DFT results

defect complex of an oxygen vacancy and an added chlorine atom near the a-SiO2/a-InGaZnO4 heterointerface (model 2), 0.4 Å into the amorphous SiO2 from interface 1 by HSE06 (remark: one site in one model; shallow levels aren't counted; includes a wider rearrangement of the stack) => charge state stable throughout the band gap of amorphous InGaZnO4 1 e